{"formula": "hexagonal rubidium silver sulfide (RbAgS)", "sg": "P6₃/mmc, #194", "xc": "vdW-DF3-opt2", "reciprocal of the direction-averaged inverse hole effective mass [m0]": 0.136}